Computed values

Within rev-vdW-DF2, the band of the O-H stretch of OH bonded to Si (2 modes per cell) at the reacting site before the step O-H* + HfCl4 → O-HfCl3* + HCl on α-cristobalite SiO2(101) with a trimethylsiloxy grafting density of 2.4 nm⁻² and 2.4 OH groups per nm² (cell covering 1.6 square nanometres) (remark: one of several forms of this termination) is found to have a mean length of the stretching bonds of 0.974 Å.